- ordered MgPb2S1.5Se1.5 in Cm: DFT (PBEsol) formation energy -0.8 eV/atom
- ordered In0.6Al0.4As in R3m, +4.5% [0001] uniaxial strain: r²SCAN50 theoretical electronic band gap 2.9 eV
- CaCdAsCl in R-3m: r²SCAN+D3(BJ) V/N 25 Å^3/atom
- In5P2N2Sb in Cm: hybrid DFT (HSE06) (remark: doubtful: it includes the strain energy of another functional's geometry) formation energy 0.0 eV/atom
- CaGa2Sb2O7 in R32: MACE-MPA-0 (machine-learned potential) B_0 55 GPa
- Ga5PAs3Sb in Imm2: DFT (LDA) formation energy -0.3 eV/atom
- Tl3Ga3S3Te2Se in P31m: DFT (r2SCAN) theoretical electronic band gap 0.0 eV
- Ag3PoF in Pm-3m: hybrid DFT (HSE06) DOS near E_F (about ±0.4 eV) 0.093 states/eV per atom